| crystal | space group | system | theory | remark | result |
|---|---|---|---|---|---|
| L10 MnGa | P4/mmm | spins alternating (001) planes | DFT (PBEsol) | - | volume 12.8 Å³/atom |
| FePt₂Ni | P6̄m2 | - | EAM (force field) | - | single-crystal elastic constant C44 42.99 GPa; Poisson's ratio (Voigt–Reuss–Hill average) 0.398; speed of sound (longitudinal, polycrystalline) 4.050 km s⁻¹; aggregate shear-wave velocity V_S 1.665 km s⁻¹; Θ_D (elastic) 242.0 K |
| ZrNb7N8 | C2/m | +2% biaxial strain in the (010) plane | PET-OMAD-S (machine-learned potential) | - | volume 10.9 Å³/atom |
| Ti₃Sn | Pm3̄m | -0.75% uniaxial strain along [001] | DFT (PBE) | without LO-TO splitting | highest Γ-point phonon frequency 242 cm^-1 |